DFT results

Compound; Symmetry; Functional; Remark; Area fraction of the dominant facet family in the Wulff shape [%]
Pd₄Cu₅Al; R3̄m, No. 166; r2SCAN+rVV10; 59% if the elements aren't told apart; 31
Fe₅Ni₇; C2/m, No. 12; r2SCAN+rVV10; 51% if the elements aren't told apart; 27
Hg4CdTe5; I-4m2; r2SCAN+rVV10; 81% if the elements aren't told apart; 46
Hf₅BN₄; I4/m, No. 87; PBEsol; 94% if the elements aren't told apart; 60